Compound & Case & Theory & Remark & Initial-state Zr 3d BE shift vs. pristine bulk (one atom, 4.8 Å from defect center) [eV] & Initial-state Zr 3d BE shift vs. pristine bulk (one atom, 5.2 Å from defect center) [eV] \\
\hline
monoclinic zirconia & fluorine-vacancy pair (F_O–Va_O), charge state -1, at two O sites coordinated by 4 Zr at 2.15–2.27 Å and 3 Zr at 2.05–2.16 Å, respectively & r2SCAN meta-GGA & such values missed their lab check, which had only other elements & -0.34 & -0.30 \\